Q: What does PBEsol give for Ca8Te3SeH8 in C2/m?
A: The formation energy from the elements is -1.06 eV/atom.